DFT results

Crystal & Symmetry & measured & Theory & ε(0) \\
\hline
h-MgO & #194 & MgO (phase not stated): static permittivity = 9.6 (single crystal, 77 K) & r2SCAN meta-GGA & 6.9 \\
RbClO$_3$ & #160 & - & r2SCAN meta-GGA & 5.4 \\
R-MnO$_2$ & - & MnO2 (pyrolusite, P42/mnm): static permittivity = 12.8 (at 1 MHz) & r²SCAN+U and HSE06 & 14.8 \\
Sc$_4$N$_2$Se$_3$ & #12 & - & r2SCAN meta-GGA & 19.0 \\
Ba$_3$CrO$_6$ & #36 & - & r2SCAN meta-GGA & 11.2 \\
CaLaO(BO$_3$) & #62 & - & r2SCAN meta-GGA & 12.1 \\
BiCrTeO$_6$ & #163 & - & r²SCAN+U and HSE06 & 22.0 \\
SrBeF4 & P21/c & - & r2SCAN meta-GGA & 7.3 \\
tetragonal Rb$_2$TeBr$_6$ & - & - & r²SCAN and r²SCAN+rVV10 & 7.8 \\
Cu2C5NH4SCl & Pc & - & r2SCAN meta-GGA & 5.7 \\
Ca$_6$TeSe$_5$ & #12 & - & r²SCAN and r²SCAN+rVV10 & 11.1 \\
AgPdF3 & P21/m & - & r2SCAN meta-GGA & 7.2 \\
BaZn(SeO$_4$)$_2$ & #148 & - & r2SCAN meta-GGA & 9.3 \\
RuSe$_2$ & #205 & - & r2SCAN meta-GGA & 20.8 \\
BaAg2GeTeS3 & P1 & - & r²SCAN and r²SCAN+rVV10 & 14.3 \\
CsUO$_3$Cl & #11 & - & r2SCAN meta-GGA & 9.6 \\
K$_2$Li(NH$_2$)$_3$ & #84 & - & r2SCAN meta-GGA & 10.9 \\
Ba$_5$Si$_2$N$_6$ & #19 & - & r2SCAN meta-GGA & 20.4 \\
U2SiO8·2H2O & Fddd & - & r2SCAN meta-GGA & 11.2 \\
HoPS & Pnma & - & r2SCAN meta-GGA & 18.4 \\
Ca$_2$Bi$_2$Se$_5$ & #164 & - & r²SCAN and r²SCAN+rVV10 & 28.3 \\
La$_3$AlO$_6$ & #36 & - & r2SCAN meta-GGA & 17.2 \\
LaZn3As3 & Pnma & - & r2SCAN meta-GGA & 30.7 \\
MnPtTeO$_6$ & #163 & - & r²SCAN+U and HSE06 & 10.5 \\
SrCaMnGaO$_5$ & #5 & - & r²SCAN+U and HSE06 & 13.6 \\
CaMgIn$_4$S$_8$ & #160 & - & r2SCAN meta-GGA & 12.9 \\
EuAl2S4 & Cccm & - & r²SCAN and HSE06 & 8.2 \\
MgZnS$_2$ & #156 & - & r2SCAN meta-GGA & 7.6 \\
BaCuPS$_4$ & #82 & - & r²SCAN and r²SCAN+rVV10 & 11.6 \\
Gd5Mo2O12 & P1 & - & r²SCAN+U and HSE06 & 16.7 \\
CuNi$_3$O$_4$ & #65 & - & r²SCAN+U and HSE06 & 13.2 \\
Co$_4$Nb$_2$O$_9$ & #165 & static permittivity = 11 (ceramic, at microwave frequency) & r²SCAN+U and HSE06 & 18.1 \\